Formula, Symmetry, Case, Method, Electron work function [eV]
TiNbGe4, Amm2, "(010) surface, 3.7 Å film", r²SCAN, 4.65